DFT results

1. Sr3Co2WO9 (C2/m): r2SCAN+U electron effective mass at 6° from the normal to the bc plane 1.6 m_e, electron mass 6° off the c-axis 3.4 m_e, electron effective mass along b 6.2 m_e
2. Ce5Ga2Ge (I4/mcm): DFT (r2SCAN) E_f -0.57 eV/atom
3. BiAc2Rb3Se6 (C2/m): r2SCAN+rVV10 E_f -1.69 eV/atom
4. Y5HgSe4 (I4/m): r2SCAN+rVV10 average Y Bader charge 1.73 e, average Hg Bader charge -2.27 e, average Se Bader charge -1.60 e